Calculated properties

When the (112̄0) surface plane of AlGaN₂ (#156) (4.7 Å film) is calculated with HSE06@PBE, the electron affinity is 3.47 eV.

We ran r²SCAN on the (0001) surface of hexagonal Gd2O3 (P-3m1) (5.8 Å film) (remark: doubtful: it includes the strain energy of another functional's geometry) and found that its surface energy is 0.82 J/m2.

When the (112̄0) surface plane of YRbS₂ (#166) (6.1 Å film) is calculated with PBE, the surface energy is 0.66 J/m2.

We ran r²SCAN on cubic PbCsBr₃ (#221) and found that its lattice constant a is 5.936 Å, its density is 4.602 g/cm³, its mean distance to the nearest neighbour is 3.214 Å and its mean distance from Pb to its 6 nearest neighbours is 2.968 Å. Experimentally, it has a = 5.874 Å (cubic perovskite). Experimentally, PbCsBr3 (orthorhombic, Pnma) has a density of 4.87 g/cm³ (300 K).

When the (110) surface plane of L10 NiFe (#123) (3.5 Å film) is calculated with PBE, the net magnetic moment is 1.82 μB/atom.

We ran PBEsol on the (101̄0) surface plane of AuPd (#166) (4.9 Å film) and found that its mean distance to the nearest neighbour is 2.687 Å, its distance between the film's outermost nuclei is 4.693 Å and its shortest distance between two atoms is 2.654 Å.

When the (11-20) surface of Zn2SeS (P3m1) (9.7 Å film) is calculated with PBEsol, the theoretical smallest direct gap is 2.191 eV.

When a sheet of GeP (C2/m) (2 layers) is calculated with HSE06@PBE, the ionization energy is 5.12 eV.

We ran SevenNet-0 (machine-learned potential) on a neutral O interstitial in PtPdGe2 (Pmn21) (32-atom cell, from the pure elements) and found that its formation energy is -0.04 eV.

We ran LDA on the (110) surface plane of Ag (#225) (7.1 Å film) and found that its surface energy is 1.37 J/m2. As measured, Ag (Fm-3m) has a mean surface energy of 1.14 J/m² (crystal-vapor).

We ran MACE-MPA-0+D3(BJ) (machine-learned potential) on ZrCdAu₆S₆ (#146) and found that its formation energy is -0.26 eV/atom.

We ran r²SCAN+D3(BJ) on 1T-TiSe₂ (#164) and found that its lattice constant a is 3.536 Å, its lattice constant c is 6.030 Å, its density is 5.233 g/cm³, its mean distance to the nearest neighbour is 2.546 Å and its mean spacing of the layers is 6.030 Å. Measurements on it find a = 3.54 Å (CdI2 type) and a density of 5.26 g/cm³ (hexagonal).

We ran PBEsol on a Si-for-Al substitution (site 1 of 5) in Al₅As₄Sb (#160) (1 in 20) and found that its lattice constant a is 4.087 Å, its lattice constant c is 49.90 Å, its mean distance from the doped site to its 4 nearest neighbours is 2.491 Å and its change in volume per atom is -0.338 %.

We ran PBE on the (11-20) surface of WC-type NbN (P-6m2) (8.9 Å film) and found that its mean distance to the nearest neighbour is 2.159 Å, its distance between the film's outermost nuclei is 7.213 Å and its shortest distance between two atoms is 2.057 Å.

We ran PBE on a Te-for-P substitution (next to 3 Li and 6 Mg) in LiMgP (#189) (16.7% Te) and found that its lattice constant a is 6.688 Å, its lattice constant c is 3.950 Å, its mean distance from the doped site to its 9 nearest neighbours is 2.905 Å and its change in volume per atom is 6.910 %.

When AlGa₃O₆ (#146) is calculated with PW91, the formation energy is -2.17 eV/atom.

When the (010) surface plane of SnPdAg₂ (#11) (7.0 Å film) is calculated with PBEsol, the work function is 4.69 eV.

When In substituting for Tl in NaTl (Fd-3m) (25% In) is calculated with PBEsol, the density of states within about 0.4 eV of the Fermi level is 0.317 states/eV per atom.

We ran r²SCAN+rVV10 on the (112̄0) surface plane of AlInPAs (#160) (12.2 Å film) and found that its electron affinity is 4.10 eV.

We ran PBE on LaScTaNbO8 (I-4) (remark: doubtful) and found that its hole mass (harmonic mean over directions) is 1.803 m_e.

When a neutral Ru antisite on the Ir site (site 1 of 2) in Ir₂RuTiO₈ (#47) (24-atom cell, from the pure elements) is calculated with PET-OMat-S (machine-learned potential), the formation energy is -0.81 eV.

We ran PET-OMAD-S (machine-learned potential) on the (100) surface of anhydrite (CaSO4) (Cmcm) (7.0 Å film) and found that its surface energy is 0.27 J/m2.

We ran HSE06 on the (010) surface plane of In₃PAsSb (#8) (4.4 Å film) and found that its electron affinity is 3.28 eV.

We ran PBE on PtCoSi₂ (#4) and found that its formation energy is -0.43 eV/atom.

We ran r²SCAN on the neutral H interstitial in SiGe₇ (#215) (64-atom cell, Ge-rich) (remark: doubtful: it includes the strain energy of another functional's geometry) and found that its formation energy is 1.24 eV.

When TiKRbCl₆ (#216) is calculated with PET-MAD-S 1.6 (machine-learned potential) (remark: doubtful: the cell and its end members may not have kept one structure), the energy of mixing from K2TiCl6 and Rb2TiCl6 in the Fm-3m structure is 1.141 meV/atom.

We ran HSE06+D3(BJ) on a F-for-O substitution (site 2 of 4) in Zn₃CaO₄ (#160) (25% F) and found that its theoretical widest gap near the Fermi level is 1.271 eV and its theoretical gap between filled and empty levels is 0.000 eV.

We ran RPBE on Hf2RuNi (P4/mmm) (remark: doubtful: it includes the strain energy of another functional's geometry) and found that its formation energy is -0.56 eV/atom.

We ran PBE on the (110) surface of L10 FePd (P4/mmm) (5.7 Å film) and found that its work function is 4.58 eV.

When VMnO₄ (#14) is calculated with MACE-MPA-0 (machine-learned potential) (remark: without LO-TO splitting), the highest zone-center phonon frequency is 751 cm-1.

We ran MACE-MPA-0 (machine-learned potential) on In₂Sc₃YP₂N₄ (#12) (remark: doubtful: the cell and its end members may not have kept one structure) and found that its energy of mixing from YSc3In2N6 and YSc3In2P6 in the C2/m structure is 148.7 meV/atom.

We ran PBE on the (112̄0) surface plane of AlInAsSb (#156) (8.6 Å film) and found that its ionization energy is 5.04 eV.